Computed values

According to transition-state theory on rev-vdW-DF2//r2SCAN+rVV10, the reaction RuO4 → RuO3* + O* at a full inhibitor layer of thiophene (bound by thiophene → C4H4S*; 2.5 per nm²) on bare Ru(0001) (1.57 nm² cell, gas at 10 Pa) (remark: not checked against measurements; an unconfirmed saddle; with estimated vibrations) has an Arrhenius Ea of the reaction from the adsorbed state at 250 °C of 0.52 eV, a log10 of the rate constant from the adsorbed state in s⁻¹ at 250 °C of 8.2 and a log10 of the reaction probability per surface collision at 250 °C of 0.0.
According to transition-state theory on ωB97M-V//r2SCAN+rVV10, the reaction O-H* + Hf(OiPr)4 → O-Hf(OiPr)3* + iPrOH (Hf(OiPr)4 = tetraisopropoxohafnium) on methylated amorphous SiO2 (a model of SiOCH), with 2.8 Si-CH3 and 1.4 OH per nm² (1.45 nm² cell, gas at 10 Pa) (remark: r2SCAN+rVV10 missed its lab check on sticking probabilities; one patch of a glass that a learned potential made; the slab may have a lower form) has an Arrhenius Ea of the reaction from the adsorbed state at 250 °C of 0.20 eV, a log10 of the rate constant from the adsorbed state in s⁻¹ at 250 °C of 11.1, a log10 of the back-reaction rate constant in s⁻¹ at 250 °C of 6.7 and a log10 of the reaction probability per surface collision at 250 °C of 0.0.